{"compound": "cubic scandium(III) oxide", "space_group": "Ia-3", "system": "Mg_Sc–V_O center, charge -1, on the Sc site with 6 O at 2.12 Å, atom: Mg with 5 O at 2.08 to 2.13 Å, part of the defect", "method": "PBEsol ΔSCF on r²SCAN geometries", "remark": "such values missed their lab check, which had only other elements; the frozen core may make Mg's shifts 10 to 20% too large", "Mg 2p core-level binding energy shift relative to substitutional Mg on the Sc site in charge state -1 [eV]": -0.32}